1. bare Cu(111), methoxo(methyl)bis(methylcyclopentadienyl)hafnium adsorbed on a full inhibitor layer of acetylacetone (enol) (bound by Hacac → C5H7O2* + ½ H2; 2.7 per nm²), less one molecule per cell,, 1.48 nm² cell: r2SCAN+rVV10 shortest distance from the molecule's C to the surface's Cu 2.85 Å, height of the precursor's Hf above the undisturbed layer's top heavy atom 1.5 Å, net Bader charge of the adsorbed molecule -0.02 e